DFT results

## monoclinic Th2CdZnAs2N2 (space group P2/m)
r²SCAN+rVV10 results
magnetic moment: 0.00 μB/atom

## trigonal CdSe3I2 (space group P-3)
r2SCAN meta-GGA results
magnetic moment: 0.00 μB/atom

## trigonal KSc8Se6S6 (space group P-3m1)
r2SCAN meta-GGA results
magnetic moment: 0.00 μB/atom

## Sr2CaWO6 (space group P21/c)
r²SCAN+rVV10 results
magnetic moment: 0.00 μB/atom

## In4B9N13 (space group Cm)
r2SCAN meta-GGA results
magnetic moment: 0.00 μB/atom

## Hf2NiSb2 (space group I-42d)
r²SCAN+rVV10 results
magnetic moment: 0.00 μB/atom

## MgAlAsTe (space group Pca21)
HSE06 hybrid DFT results
magnetic moment: 0.00 μB/atom

## In27BiAs26 (space group F-43m)
HSEsol results
magnetic moment: 0.00 μB/atom